r²SCAN gives InCo4Mg [F-43m, No. 216] a Bader partial charge averaged over Mg sites of 1.61 e, a Bader partial charge averaged over Co sites of -0.43 e and a Bader partial charge averaged over In sites of 0.12 e. r²SCAN+U gives Np2CeBa3O9 [P-3m1, No. 164] a volume of 17.5 Å³/atom. r²SCAN+rVV10 gives Zn2(BO3)(OH)·H2O [P1, No. 1] a number of 3d electrons per zinc atom in filled states of 9.9, a VBM-referenced center of mass of the occupied Zn 3d partial DOS of -3.93 eV, a number of 1s electrons per hydrogen atom in filled states of 0.3, a VBM-referenced center of mass of the occupied H 1s partial DOS of -6.62 eV, a number of 2p electrons per boron atom in filled states of 1.0 and a VBM-referenced center of mass of the occupied B 2p partial DOS of -4.61 eV. r²SCAN+U+rVV10 predicts that PdMnTl2Br6 [C2/m, No. 12] has a volume of 28.3 Å³/atom. r²SCAN shifted to the HSE06 gap gives NaGa(SeO3)2 [Pnma] a refractive index for 589 nm light polarised parallel to the a-axis of 1.82, a refractive index for 589 nm light polarised parallel to the b-axis of 1.94 and a refractive index n_c at 589 nm of 1.89. r²SCAN+rVV10 gives CsRbGeSeS2 [C2/m] a main component V_zz of the EFG tensor at Se of 39.2 ×10²¹ V/m² and an EFG asymmetry parameter η at the Se site of 0.09. r²SCAN+U gives CoNiMgO4 [Imma, No. 74] a magnetisation μ_0M of 0.17 T and a spin polarization of the density of states at the Fermi level of 100 %. r²SCAN shifted to the HSE06 gap predicts that Cr2NdCsO8 [P2/c, No. 13] (remark: 4f levels left out) has a direct-transition absorption onset at α = 1 × 10⁴ cm⁻¹ of 4.42 eV, a calculated absorption onset relative to the band gap of 0.04 eV, a direct-transition absorption onset at α = 10 × 10⁴ cm⁻¹ of 4.48 eV, a direct absorption coefficient at 589 nm of 0.00 per μm and an ideal solar cell efficiency for a 0.5 μm thick absorber with direct absorption only of 0.0 %.